First-principles data

antimony telluride in R-3m, #166 (biaxially strained by +2% in the (0001) plane) was studied in PBEsol+D3, where its energy relative to the unstrained cell equals 5.411 meV/atom and its mean in-plane stress, positive in tension equals 1.467 GPa.
chalcopyrite CuInSe2 in I-42d (+0.5% biaxial strain in the (001) plane) was studied in PET-OMat-S+D3(BJ) (machine-learned potential), where its energy relative to the unstrained cell equals 0.210 meV/atom and its mean in-plane stress, positive in tension equals 0.264 GPa.
BaPbZr<sub>2</sub>O<sub>6</sub> in Cm, #8 (biaxially strained by -0.75% in the (100) plane) was studied in SevenNet-l3i5 (machine-learned potential), where its energy relative to the unstrained cell equals 1.303 meV/atom and its mean in-plane stress, positive in tension equals -1.901 GPa.
lithium zinc thiophosphate in I-4, #82 (biaxially strained by -3% in the (001) plane) was studied in LDA, where its energy relative to the unstrained cell equals 3.536 meV/atom and its mean in-plane stress, positive in tension equals -0.948 GPa.
Within PBE, CoPtCu<sub>6</sub> in P-6m2, #187 (+1.5% biaxial strain parallel to (0001), zero out-of-plane strain) (remark: doubtful) is found to have an energy relative to the unstrained cell of 5.654 meV/atom.
Within PBE, In3AlP2As2 in Pmm2 (-1.5% biaxial strain in the (001) plane) is found to have an energy relative to the unstrained cell of 3.313 meV/atom and a mean in-plane stress, positive in tension of -1.351 GPa.
Within PET-OMAD-S (machine-learned potential), Sn<sub>2</sub>GeSi in P3m1, #156 (uniaxial ε_[0001] = +3%, ε<sub>⊥</sub> = 0) is found to have an energy relative to the unstrained cell of 7.709 meV/atom and a uniaxial stress, positive in tension of 2.946 GPa.
ScAl<sub>3</sub>O<sub>6</sub> in Cm, #8 (+1% biaxial strain parallel to (100), zero out-of-plane strain) was studied in rigid-ion Morse (force field), where its energy relative to the unstrained cell equals 0.863 meV/atom and its mean in-plane stress, positive in tension equals 1.417 GPa.
In<sub>4</sub>GaBi<sub>5</sub> in R3m, #160 (biaxially strained by +2.25% in the (0001) plane) was studied in PBE, where its energy relative to the unstrained cell equals 6.844 meV/atom and its mean in-plane stress, positive in tension equals 1.213 GPa.
Within PET-OMAD-S (machine-learned potential), InGaAl2N4 in P3m1 (-1% [1-100] uniaxial strain) is found to have an energy relative to the unstrained cell of 0.908 meV/atom and a uniaxial stress, positive in tension of -2.391 GPa.
ScGaAl2N4 in Pm (+4.5% biaxial strain in the (010) plane) was studied in PBEsol, where its energy relative to the unstrained cell equals 48.67 meV/atom and its mean in-plane stress, positive in tension equals 14.59 GPa.
Within PBE, BaPbO3 in Imma (-1% uniaxial strain along [100]) is found to have an energy relative to the unstrained cell of 0.794 meV/atom and a uniaxial stress, positive in tension of -1.456 GPa.
Within Vashishta (force field), wurtzite silicon carbide (biaxially strained by +1.5% in the (0001) plane) is found to have an energy relative to the unstrained cell of 6.141 meV/atom and a mean in-plane stress, positive in tension of 6.264 GPa.
Cs<sub>2</sub>HgS<sub>2</sub> in Pbam, #55 (+2.4% biaxial strain parallel to (010), zero out-of-plane strain) was studied in PBEsol, where its energy relative to the unstrained cell equals 4.024 meV/atom and its mean in-plane stress, positive in tension equals 0.742 GPa.
Within PBE+D3(BJ), Ga<sub>2</sub>TeSe in P-6m2, #187 (+0.8% axial strain in the [1-100] direction) is found to have an energy relative to the unstrained cell of 0.371 meV/atom and a uniaxial stress, positive in tension of 0.572 GPa.
Within PET-OMat-S (machine-learned potential), Ge<sub>2</sub>Sb<sub>2</sub>Se<sub>2</sub>Te<sub>3</sub> in Cm, #8 (+1% axial strain in the [100] direction) is found to have an energy relative to the unstrained cell of 0.343 meV/atom and a uniaxial stress, positive in tension of 0.371 GPa.
silica in I-4m2, #119 (biaxially strained by +1.5% in the (100) plane) was studied in non-SCC DFTB (tight binding), where its energy relative to the unstrained cell equals 3.374 meV/atom and its mean in-plane stress, positive in tension equals 1.816 GPa.
PdNiGe<sub>2</sub> in Pmn2<sub>1</sub>, #31 (biaxially strained by -2.4% in the (001) plane) was studied in PET-OMat-S (machine-learned potential), where its energy relative to the unstrained cell equals 9.078 meV/atom and its mean in-plane stress, positive in tension equals -4.065 GPa.
Mn<sub>4</sub>Ni<sub>3</sub>Pd in Im-3m, #229 (biaxially strained by +1% in the (111) plane) was studied in SevenNet-0 (machine-learned potential), where its energy relative to the unstrained cell equals 1.993 meV/atom and its mean in-plane stress, positive in tension equals 2.353 GPa.
MnFePtNi<sub>9</sub> in P4mm, #99 (biaxially strained by +2% in the (110) plane) was studied in SevenNet-0 (machine-learned potential), where its energy relative to the unstrained cell equals 8.260 meV/atom and its mean in-plane stress, positive in tension equals 5.734 GPa.
Within r2SCAN, an isolated sheet of cadmium fluoride (uniaxial strain of +0.8% parallel to the shortest primitive vector) is found to have an energy relative to the unstrained cell of 0.135 meV/atom and a uniaxial stress, positive in tension of 0.330 N/m.
Within LDA, Mg4SeTe3 in P3m1 (-1.5% biaxial strain in the (0001) plane, other dimensions held) is found to have an energy relative to the unstrained cell of 4.224 meV/atom and a mean in-plane stress, positive in tension of -1.478 GPa.
Within PET-OMat-S (machine-learned potential), CdZnTe<sub>2</sub> in R3m, #160 (biaxially strained by -2.4% in the (0001) plane) is found to have an energy relative to the unstrained cell of 9.240 meV/atom and a mean in-plane stress, positive in tension of -1.923 GPa.
Within MACE-MPA-0 (machine-learned potential), A7 antimony (biaxially strained by -1% in the (0001) plane) is found to have an energy relative to the unstrained cell of 1.210 meV/atom and a mean in-plane stress, positive in tension of -0.593 GPa.
NaCl-type lutetium monosulfide (biaxially strained by -1% in the (110) plane) was studied in PBE+D3(BJ), where its energy relative to the unstrained cell equals 2.095 meV/atom and its mean in-plane stress, positive in tension equals -1.942 GPa.
Ga<sub>3</sub>AlP<sub>3</sub>As in Cm, #8 (biaxially strained by +2.4% in the (001) plane) was studied in GFN1-xTB (tight binding), where its energy relative to the unstrained cell equals 7.573 meV/atom and its mean in-plane stress, positive in tension equals 2.199 GPa.
w-indium nitride (biaxially strained by +1% in the (10-10) plane) was studied in SevenNet-l3i5+D3(BJ) (machine-learned potential), where its energy relative to the unstrained cell equals 2.018 meV/atom and its mean in-plane stress, positive in tension equals 2.035 GPa.
Within SevenNet-0 (machine-learned potential), GaAlN<sub>2</sub> in P3m1, #156 (uniaxial ε_[1-100] = +3.6%, ε<sub>⊥</sub> = 0) is found to have an energy relative to the unstrained cell of 14.55 meV/atom and a uniaxial stress, positive in tension of 11.38 GPa.
HfPtS<sub>2</sub>Se<sub>2</sub> in Pm, #6 (+1.5% [010]/[100] shear strain) was studied in LDA, where its energy relative to the unstrained cell equals 0.197 meV/atom and its shear stress equals 0.209 GPa.
magnesium titanate in C2/m, #12 (biaxially strained by +2% in the (001) plane) was studied in rigid-ion Morse (force field), where its energy relative to the unstrained cell equals 5.491 meV/atom and its mean in-plane stress, positive in tension equals 4.048 GPa.
Within LDA, SnZnS<sub>2</sub> in Pm, #6 (biaxially strained by -3% in the (010) plane) is found to have an energy relative to the unstrained cell of 8.029 meV/atom and a mean in-plane stress, positive in tension of -1.927 GPa.
Within LDA, Ge2BiSbTe5 in R3m (-0.5% biaxial strain in the (0001) plane) is found to have an energy relative to the unstrained cell of 0.396 meV/atom and a mean in-plane stress, positive in tension of -0.434 GPa.